formula	space group	system	method	remark	result
C54-titanium disilicide	-	In_Si defect, 1 of 24 replaced	r2SCAN meta-GGA	-	electronic DOS in a window of about ±0.4 eV centered on the Fermi energy 0.373 states/eV per atom
Pt7Ag5	Pmm2	-	HSE06 hybrid DFT	-	electronic DOS in a window of about ±0.4 eV centered on the Fermi energy 0.500 states/eV per atom
In6Al2P5As3	P1	Si substituting for Al (next to 2 As and 2 P), 1 in 4	HSE06 hybrid DFT	doubtful: it includes the strain energy of another functional's geometry	substitution energy 2.18 eV
CaLa3Bi4	Pm-3m	Sr_La defect, 1 of 12 replaced	SevenNet-l3i5 (machine-learned potential)	-	substitution energy 0.73 eV
CaY4Pt5	-	(101)-cut slab, around 10 Å thick, {510} surface in the parent cubic setting, substitutional Au on the outermost Pt sites	GGA-PBEsol	-	mean NN distance 2.849 angstrom; thickness d from the bottommost to the topmost atom 9.545 angstrom; nearest-neighbor distance between a substituted site and the rest of the film 2.910 angstrom
TaV2Ga	P4/mmm	Si_Ga defect, 1 of 8 replaced	HSE06 hybrid DFT	-	electronic DOS in a window of about ±0.4 eV centered on the Fermi energy 0.591 states/eV per atom
HfRh6Ge3P	P-6m2	-	optB88-vdW	-	electronic DOS in a window of about ±0.4 eV centered on the Fermi energy 0.471 states/eV per atom
potassium hexafluoronickelate (K2NiF6)	Fm-3m	(110) face, 5.7 Å thin film	HSE06 hybrid DFT	-	EA 5.26 eV